Computed values

Ti₉N₇ in P-1, #2 by r2SCAN → incompressibility 236 GPa
Co₃NiIr₂ in P-62m, #189 by r2SCAN → incompressibility 264 GPa
VP2 in I4/mcm by r2SCAN → incompressibility 141 GPa
Sr₃Hf₄N₇ in P2₁/m, #11 by r2SCAN → incompressibility 154 GPa
Cu₃Pt₃Ru₄Ir₂O₂₄ in Immm, #71 by r2SCAN → incompressibility 236 GPa
PrNdF6 in C2 by r2SCAN → incompressibility 122 GPa
SiI₂ in P6₃/m, #176 by r2SCAN+rVV10 → incompressibility 7 GPa
LiAgAu₂Ti₂O₆ in C2/m, #12 by r2SCAN → incompressibility 123 GPa
SnV₁₁S₁₆ in P2/m, #10 by r2SCAN → incompressibility 74 GPa
WO₃ in P1, #1 by r2SCAN → incompressibility 39 GPa; vs measured: WO3 (P21/c): bulk modulus = 27 GPa
(NH₄)₃CsSn₄F₁₂ in P1, #1 by r2SCAN → incompressibility 13 GPa
ordered Hf₀.₅Ti₁.₅S₃ in R-3, #148 by r2SCAN+rVV10 → incompressibility 87 GPa